Computed values

DFT-PBEsol run on cubic Ba4TeO3 (space group Pm-3m) (remark: doubtful: the cell and its end members may not have kept one structure) finished: ΔE_mix vs. Fm-3m BaO and Fm-3m BaTe = 531.7 meV/atom